r²SCAN+rVV10 gives polar orthorhombic (Pca21) ZrO2 with La on 6.25% of the cation sites, Y on 6.25% of the cation sites and compensating vacancies on 3.12% of the O sites (stress-free, one quasi-random Zr28La2Y2O62 cell, single domain, axis 1 the long one and 3 along the polarization as counted from fluorite) (remark: not checked against measurements; the polar phase is strongly distorted) a piezoelectric coefficient e31 of 1.41 C m⁻², a piezoelectric coefficient e32 of -1.01 C m⁻², a piezoelectric coefficient e15 of 0.14 C m⁻² and a piezoelectric coefficient e24 of 1.04 C m⁻². LDA gives wurtzite GaN with Ca on 33.3% of the cation sites and Nb on 16.7% of the cation sites (stress-free, one quasi-random Ga24Ca16Nb8N48 cell, single domain) (remark: not checked against measurements) a piezoelectric coefficient e31 of -0.42 C m⁻², a piezoelectric coefficient e15 of -0.40 C m⁻² and an effective piezoelectric stress coefficient e31,f of a clamped film of -1.77 C m⁻². PBEsol gives Y,Ge-codoped polar orthorhombic (Pca2_1) ZrO2 with Y on 6.25% and Ge on 3.12% of the cation sites and compensating vacancies on 1.56% of the O sites (fully relaxed (zero stress), one Zr29Y2GeO63 SQS realization, single ferroelectric domain, Voigt axes 1 ∥ long lattice vector and 3 ∥ P counted from fluorite) (remark: not checked against measurements) a piezoelectric coefficient e31 of -0.95 C m⁻², a piezoelectric coefficient e32 of -1.52 C m⁻², a piezoelectric coefficient e15 of -0.03 C m⁻² and a piezoelectric coefficient e24 of 0.77 C m⁻². r²SCAN gives polar orthorhombic (Pca21) Hf0.5Zr0.5O2 with Gd on 6.25% of the cation sites, Sc on 6.25% of the cation sites and compensating vacancies on 3.12% of the O sites (stress-free, one quasi-random Hf14Zr14Gd2Sc2O62 cell, single domain, axis 1 the long one and 3 along the polarization as counted from fluorite) (remark: not checked against measurements; the polar phase is strongly distorted) a piezoelectric coefficient e31 of 0.38 C m⁻², a piezoelectric coefficient e32 of -0.53 C m⁻², a piezoelectric coefficient e15 of 0.24 C m⁻² and a piezoelectric coefficient e24 of 0.92 C m⁻². r²SCAN+rVV10 gives polar orthorhombic (Pca21) HfO2 with Y on 12.5% of the cation sites and compensating vacancies on 3.12% of the O sites, with the dopants clustered on neighbouring sites (stress-free, Hf28Y4O62 cell, single domain, axis 1 the long one and 3 along the polarization as counted from fluorite) (remark: not checked against measurements) a piezoelectric coefficient e31 of 0.26 C m⁻², a piezoelectric coefficient e32 of -1.06 C m⁻², a piezoelectric coefficient e15 of 0.27 C m⁻² and a piezoelectric coefficient e24 of 0.80 C m⁻². r²SCAN gives wurtzite Al0.67Sc0.33N with 8.33% Be on the cation sublattice and 8.33% O on the anion sublattice (0 GPa, Al28Sc16Be4N44O4 quasirandom supercell, single configuration, one polar domain) (remark: not checked against measurements) a piezoelectric coefficient e31 of -0.61 C m⁻², a piezoelectric coefficient e15 of -0.19 C m⁻² and an effective piezoelectric stress coefficient e31,f of a clamped film of -1.98 C m⁻². PBEsol predicts that polar orthorhombic (Pca21) Hf0.5Zr0.5O2 with Ba on 3.12% of the cation sites and compensating vacancies on 1.56% of the O sites ((111) film at +3% biaxial strain, one quasi-random Zr16Hf15BaO63 cell, single domain, axis 1 the long one and 3 along the polarization as counted from fluorite) (remark: not checked against measurements) has a piezoelectric coefficient e31 of -3.39 C m⁻², a piezoelectric coefficient e32 of -2.31 C m⁻², a piezoelectric coefficient e15 of -0.64 C m⁻² and a piezoelectric coefficient e24 of 0.57 C m⁻². r²SCAN+rVV10 gives polar orthorhombic (Pca21) ZrO2 with Sc on 18.8% of the cation sites and compensating vacancies on 4.69% of the O sites (fully relaxed (zero stress), one Zr26Sc6O61 SQS realization, single ferroelectric domain, Voigt axes 1 ∥ long lattice vector and 3 ∥ P counted from fluorite) (remark: not checked against measurements; a more distorted form of the stress-free polar phase is lower) a piezoelectric coefficient e31 of 0.89 C m⁻², a piezoelectric coefficient e32 of -1.30 C m⁻², a piezoelectric coefficient e15 of 0.15 C m⁻² and a piezoelectric coefficient e24 of 1.10 C m⁻².